Crystal, Symmetry, Theory, Remark, Highest optical phonon frequency at Γ [cm-1]
In4Sn2RuSi2O9, I4/mmm, r2SCANh, without LO-TO splitting, 868
Li2CaSnGeTe4, Cm, r2SCANh, without LO-TO splitting, 322